Simulation summary

At the r2SCAN level, an Au substitutional on In (Au_{In}) in a-In₀.₁₄₂₉Ga₀.₁₄₂₉Zn₀.₁₄₂₉O₀.₅₇₁₄ (site-averaged) (remark: the same calculation in HSE06 failed its lab check; a learned potential made the glass) shows a (+/0) defect level above the top of the valence band of 0.09 eV, a (0/-) defect level above the top of the valence band of 1.60 eV, a (-/2-) defect level above the top of the valence band of 1.25 eV and a (0/2-) defect level above the top of the valence band of 1.43 eV.

According to HSE06, an Ag substitutional on Hf (Ag_{Hf}) in a-Hf₀.₁₆₆₇Si₀.₁₆₆₇O₀.₆₆₆₇ (site-averaged) (remark: this method failed its lab check; a learned potential made the glass) has a (0/2-) defect level above the top of the valence band of 1.77 eV, a (0/2-) defect level below the bottom of the conduction band of 4.17 eV, a (-/3-) defect level above the top of the valence band of 2.14 eV and a (-/3-) defect level below the bottom of the conduction band of 3.80 eV.

According to HSE06, Ca at an interstitial site (Caᵢ) in a-Zr₀.₃₃₃₃O₀.₆₆₆₇ (site-averaged) (remark: this method failed its lab check; a learned potential made the glass; the carrier often lies away from the defect) has a (2+/+) defect level above the top of the valence band of 4.34 eV, a (2+/+) defect level below the bottom of the conduction band of 0.87 eV, a (+/0) defect level above the top of the valence band of 4.54 eV and a (+/0) defect level below the bottom of the conduction band of 0.67 eV.

According to r2SCAN, a Eu substitutional on Sr (Eu_{Sr}) in a-Sr₀.₂Ti₀.₂O₀.₆ (site-averaged) (remark: the same calculation in HSE06 failed its lab check; a learned potential made the glass) has a (+/0) defect level above the top of the valence band of 1.87 eV and a (0/-) defect level above the top of the valence band of 3.41 eV.

At the HSE06 level, interstitial B in amorphous ZrSiO4 (mean over sites) (remark: this method failed its lab check; a learned potential made the glass) shows a (3+/2+) defect level above the top of the valence band of 4.17 eV, a (3+/2+) defect level below the bottom of the conduction band of 1.40 eV, a (2+/+) defect level above the top of the valence band of 3.69 eV, a (2+/+) defect level below the bottom of the conduction band of 1.87 eV, a (3+/+) defect level above the top of the valence band of 3.93 eV and a (3+/+) defect level below the bottom of the conduction band of 1.64 eV.

At the HSE06 level, a Mo substitutional on Al (Mo_{Al}) in a-Al₀.₅N₀.₅ (site-averaged) (remark: this method failed its lab check in oxides; a learned potential made the glass) shows a (0/-) defect level above the top of the valence band of 2.79 eV and a (0/-) defect level below the bottom of the conduction band of 0.73 eV.

According to HSE06, a Co substitutional on Ta (Co_{Ta}) in a-Ta₀.₂₈₅₇O₀.₇₁₄₃ (site-averaged) (remark: this method failed its lab check; a learned potential made the glass) has a (0/-) defect level above the top of the valence band of 1.54 eV, a (0/-) defect level below the bottom of the conduction band of 3.34 eV, a (-/2-) defect level above the top of the valence band of 1.51 eV, a (-/2-) defect level below the bottom of the conduction band of 3.37 eV, a (2-/3-) defect level above the top of the valence band of 2.59 eV and a (2-/3-) defect level below the bottom of the conduction band of 2.30 eV.

At the HSE06 level, Ti at an interstitial site (Tiᵢ) in a-W₀.₂₅O₀.₇₅ (site-averaged) (remark: this method failed its lab check; a learned potential made the glass) shows a (4+/3+) defect level above the top of the valence band of 2.85 eV and a (4+/3+) defect level below the bottom of the conduction band of 0.91 eV.